formula & case & functional & remark & result \\
\hline
amorphous InGaZnO4 of low density (5.24 g/cm³) & Zn atom (bonded to 4 O at 1.88 to 1.99 Å), defect-free, quenched sample 1 & r2SCAN with semicore states & such values missed their lab check; a learned potential made the glass & ⁶⁷Zn NMR quadrupolar coupling parameter C_Q -21.9 MHz \\
amorphous SiO2 with 4.1 OH per nm² & reaction OH* + EtSH → SEt* + H2O (EtSH = ethanethiol), 1.45 nm² cell & HSE06-D3(BJ)//r2SCAN+rVV10 & not checked against measurements; one patch of a glass that a learned potential made; the slab has a lower form & energy of the adsorbed products relative to the separated reactants 0.33 eV; overall reaction energy, separated reactants to separated products 0.39 eV; E_des of the gaseous product 0.06 eV \\